We ran r2SCAN on an O atom (neighbours Zn at 1.93 Å (which has 4 O), Zn at 1.97 Å (4 O), Ga at 1.99 Å (3 O), Zn at 2.28 Å (5 O); 2.59 Å from the defect) at an O vacancy (charge +1; the missing O was bonded to 1 Ga and 2 Zn; nearest metals Ga at 1.7 Å, Zn at 2.0 Å, Zn at 2.3 Å, Ga at 3.2 Å and Ga at 3.5 Å) in a-GaZnO (Ga:Zn = 1:2) (remark: a learned potential made the glass; this form is never the stable one in HSE06) and found that its local s spin magnetization inside the PAW sphere is 0.006 electrons and its p spin population ρp inside the atom's PAW sphere is 0.060 electrons. When a surface Zn atom (bonded to 3 O, and to O of the adsorbate; 1.2 Å below the adsorbate-free surface's top heavy atom) beside reacted EtOH (split into C2H5O (on Zn) and H (on O)) on hydroxylated (0001) surface of wurtzite ZnO with 5.6 bridging OH groups per nm² (adsorbed at a surface density of 0.92 × 10¹⁴ per cm²) is calculated with HSE06 ΔSCF on r2SCAN+rVV10 geometries (remark: the slab has an unscreened polarization field; the slab's own field lowers the top's lines by roughly 0.2 eV against the substrate's; its calibration, in a metal, may not carry over; other products may be lower), the Zn 2p3/2 core-electron binding energy (CEBE) from the adsorbate-free substrate's vacuum level on a scale anchored to one measured line is 1024.21 eV. We ran scalar-relativistic LDA on an isolated neutral Ti–Pb atom pair (state: lowest found, energy reference: free atoms) (remark: not checked against measurements) and found that its interaction energy ΔE_int at 0.3 Å is 10079.9 eV, its interaction energy ΔE_int at 0.35 Å is 6745.2 eV, its interaction energy ΔE_int at 0.4 Å is 4621.9 eV, its interaction energy ΔE_int at 0.45 Å is 3267.4 eV, its interaction energy ΔE_int at 0.5 Å is 2379.9 eV and its interaction energy ΔE_int at 0.6 Å is 1327.7 eV. When polar orthorhombic (Pca21) ZrO₂ ((001) epitaxial film, in-plane biaxial strain 0%) is calculated with HSE06 on r2SCAN+rVV10 geometries (remark: not checked against measurements), the theoretical E_gap is 5.5 eV. We ran HSE06 band edges on the r2SCAN+rVV10 line-up on a shorted BaTiO₃ FeCAP (P4mm phase, (001) orientation) with SrO-terminated SrRuO₃(001) on both sides (abrupt interfaces, cubic-phase perovskite SrRuO₃ strained to match a single-domain, TiO₂-terminated film of 25 cation planes) (remark: this method missed its lab check; a band edge is near the Fermi level in r2SCAN+rVV10, so carriers may spill into the film) and found that its Φn (P pointing away from the interface) is 1.55 eV, its EC − EF at the interface that the polarisation points towards is 0.65 eV, its hole SBH at the interface on the tail side of the polarization vector is 1.77 eV and its Schottky barrier for holes ΦBp (P toward the contact) is 2.67 eV. We ran HSE06-D3//r2SCAN+rVV10 on Te(iPr)2 adsorbed on hydroxylated α-Al2O3(0001), with 15.3 bridging OH per nm² (coverage 0.73 per nm², intact) (remark: not checked against measurements) and found that its E_slab+ads − E_slab − E_ads,free is -0.91 eV. We ran transition-state theory on rev-vdW-DF2//r2SCAN+rVV10 on the reaction N-H* + SiMe3(NMe2) → N-SiMe3* + HNMe2 (SiMe3(NMe2) = (dimethylamino)trimethylsilane) on TiN(111) capped with a complete NH layer in place of the next N layer (supercell area 0.93 nm², p_gas = 10 Pa) (remark: this method missed its lab check on sticking probabilities) and found that its Arrhenius Ea of the reaction from the adsorbed state at 250 °C is 2.56 eV, its log10[k(250 °C)/s⁻¹] for the adsorbed precursor state reacting is -15.4, its common logarithm of the rate coefficient for the reverse process (per second) at 250 °C is -15.1 and its log10 of the reaction probability at 250 °C is -28.5. When an O atom (neighbours In at 2.08 Å (which has 5 O), In at 2.09 Å (5 O), In at 2.11 Å (4 O); 2.45 Å from the defect) at interstitial H (charge -1; as H on metal; nearest metals In at 1.8 Å, In at 2.2 Å, Zn at 2.4 Å, In at 2.5 Å and In at 3.1 Å) in a-In–Ga–Zn–O with cation ratio In:Ga:Zn = 4:2:3 is calculated with r2SCAN ΔSCF (remark: not checked against measurements; a learned potential made the glass; usually not the lowest form at this charge; without the cell's charged background, about 0.2 eV higher per unit of positive charge), the O 1s core-level shift (CLS) from the mean O binding energy in the pristine film is -0.59 eV. We ran r2SCAN+rVV10 on perovskite SrTiO₃ with 4 Ti replaced by Sn in a supercell of 8 formula units (single SQS, fully relaxed, space group Cc, pseudocubic a ≤ b ≤ c) (remark: this method missed its lab check; the cell is polar, so this may be a frozen ferroelectric's response; omits the quantum motion that keeps real SrTiO3 non-polar) and found that its ω_soft (E ∥ a) is 35 cm^-1, its ω_soft (E ∥ b) is 233 cm^-1, its soft-mode frequency (E ∥ c) is 233 cm^-1, its ratio of the soft-mode dielectric strength to the ionic permittivity along a is 0.15, its Δε_soft/ε_ion along b is 0.10 and its relative weight of the soft mode in the phonon part of the permittivity (E ∥ c) is 0.10. When a Zn atom (bonded to 4 O; 3.62 Å from the defect) at an O vacancy (charge 0; the missing O was bonded to 2 In and 2 Zn; nearest metals In at 1.4 Å, Zn at 2.1 Å, In at 2.7 Å, Zn at 3.2 Å and Zn at 3.3 Å) in amorphous In-Zn oxide (In:Zn = 1:3) is calculated with HSE06 on r2SCAN geometries (remark: such values missed their lab check; a learned potential made the glass; includes a lasting rearrangement of the glass), the C_Q (e²qQ/h) of ⁶⁷Zn is 17.0 MHz. When the ligand transfer O* + Hhfac → O-H* + hfac*, which hands hfac to a top W atom (originally bonded to 5 O) on pristine monoclinic WO₃(001) (A = 1.08 nm² per surface cell) is calculated with ωB97M-V//r2SCAN+rVV10 (remark: not checked against measurements), the E_ads before reaction (negative = bound) is -1.04 eV. When an O atom (bonded to 1 In, 1 Ga and 2 Zn; 3.07 Å from the defect) at interstitial H (charge -1; as a hydroxyl; nearest metals Ga at 2.5 Å, Zn at 2.7 Å, In at 2.7 Å, Zn at 3.1 Å and In at 3.2 Å) in amorphous In-Ga-Zn oxide (In:Ga:Zn = 4:1:1) is calculated with HSE06 on r2SCAN geometries (remark: such values missed their lab check; a learned potential made the glass; it may ionize in a larger cell; metals trap two of the electrons, and in HSE06 such forms are almost never as stable as charge +1), the ¹⁷O quadrupole coupling C_Q (eQV_zz/h) is 4.22 MHz. When gaseous Ni(Me-amd)2 (Me-amd: N,N'-dimethylacetamidinate) is calculated with PBE0-D3(BJ), the energy of the triplet relative to the singlet is 21.9 kJ/mol. We ran transition-state theory on rev-vdW-DF2//r2SCAN+rVV10 on tricarbonyl(cycloheptatriene)molybdenum adsorbed on a full inhibitor layer of trimethoxy(propyl)silane (bound by Si(nPr)(OMe)3 → SiC5H13O2* + CH2O* + ½ H2; 2.0 per nm²), less one molecule per cell, on bare Mo(110) slab (supercell area 1.54 nm², p_gas = 10 Pa) (remark: not checked against measurements; a structure isn't fully relaxed; with estimated vibrations) and found that its log10(equilibrium coverage) of the molecularly adsorbed species at 250 °C, as a fraction of sites and with reactions neglected is 0.0. We ran r2SCAN on O at the coincidence interface of Cu(111) with bcc Ta(110) (most stable interstitial site, one solute atom per 0.78 nm², matched at 14:10 surface cells, rotated by 10.2°, Ta strained by 3.1% and -2.7%) (remark: not checked against measurements; an idealized interface, with no sites tried inside the Ta) and found that its ΔE_seg from a bulk Cu interstitial site (negative = attractive) is -4.23 eV. We ran transition-state theory on r2SCAN+rVV10 on the reaction O-H* + Hf(NMe2)4 → O-Hf(NMe2)3* + HNMe2 (Hf(NMe2)4 = tetrakis(dimethylamido)hafnium) at a full inhibitor layer of (dimethylamino)trimethylsilane (bound by SiMe3(NMe2) + H* → SiC3H9* + C2H7N; 2.5 per nm²) on amorphous HfO2 with 6.7 OH per nm² (1.19 nm² cell, gas at 10 Pa) (remark: not checked against measurements; a surface atom is drawn up, over an unknown barrier; one patch of a glass that a learned potential made; the top may be a constrained point on the way into the layer; with estimated vibrations) and found that its common logarithm of the rate coefficient for the reverse process (per second) at 250 °C is 5.5. When Al/Ni-terminated NiAl(110): AlH₂(N(CH₃)₂)* -> AlH₂* + N(CH₃)₂* is calculated with harmonic transition-state theory on r2SCAN+rVV10//rev-vdW-DF2 (remark: the same calculation in rev-vdW-DF2 missed its lab check on barriers), the lg(k_fwd/s⁻¹) at 200 °C is 1.9, the lg(k_fwd/s⁻¹) at 300 °C is 3.8, the lg(k_fwd/s⁻¹) at 400 °C is 5.2, the base-10 logarithm of the per-site reverse rate constant in s⁻¹ at 300 °C and unit coverages is 10.9 and the reactive sticking coefficient at 300 °C (log10) is 0.0. When the gas-phase dissociation WF5(NHMe) → WF4(NHMe) + F is calculated with ωB97M-V//ωB97X-D3(BJ) (remark: not checked against measurements), the bond dissociation energy (BDE) at 0 K is 4.30 eV. When O interstitial in an amorphous In-Ga mixed oxide (In:Ga = 1:1 by moles of metal) (net defect charge -1, oxygen forming bonds of 1.91 and 1.92 Å to gallium and 2.46 Å to indium) is calculated with r2SCAN (remark: a learned potential made the glass), the atoms-in-molecules (AIM) charge on that oxygen atom is -1.00 e. We ran r2SCAN + transition-state theory with a kT/h prefactor on an O vacancy near the interface of amorphous SiO2 on amorphous InGaZnO4 (model 2) (2.1 Å into the amorphous InGaZnO4 from interface 2, total charge +1, reaction: H in the O vacancy → the vacancy + H on a nearby anion) (remark: one path at one site in one model; an end point may not be fully relaxed; may include a change elsewhere in the stack; the end differs between HSE06 and r2SCAN; not checked against measurements) and found that its log10 kr (s⁻¹, ZPE-corrected, T = 125 °C) is 7.4 and its log10 kr (s⁻¹, ZPE-corrected, T = 400 °C) is 9.9. We ran r2SCAN+rVV10//rev-vdW-DF2 on H atom transfer from adsorbed CH₂CH to the Si-terminated Mo₃Si(110) surface, leaving C₂H₂* (remark: the same calculation in rev-vdW-DF2 missed its lab check) and found that its ETS − EIS, with the adsorbed reactant as initial state is 0.77 eV. When the carbon-depositing step CCHCHCCHC(C)O* → CCHCHCCHCO* + C* on the (211) face of rhodium is calculated with harmonic transition-state theory on RPBE//rev-vdW-DF2, the lg(k_fwd/s⁻¹) at 200 °C is 5.6, the lg(k_fwd/s⁻¹) at 300 °C is 7.0, the lg(k_fwd/s⁻¹) at 400 °C is 8.0 and the base-10 logarithm of the per-site reverse rate constant in s⁻¹ at 300 °C and unit coverages is 0.6. When CHNH adsorbed on Al/Ir-terminated IrAl(110) is calculated with rev-vdW-DF2, the net atoms-in-molecules (AIM) charge of the adsorbate is -0.69 e, the work function change upon adsorption at one adsorbate per 1.02 nm² is -0.63 eV and the upper end of the adsorbate's harmonic vibrational spectrum is 3343 cm^-1. We ran RPBE//rev-vdW-DF2 on the decomposition of surface-bound CH₃CH₂OH to surface-bound CH₃CH₂O and hydrogen adatom on Co(0001) and found that its ETS − EIS, with the adsorbed reactant as initial state is 0.88 eV and its transition-state energy referenced to the vapour-phase reactant is 0.95 eV.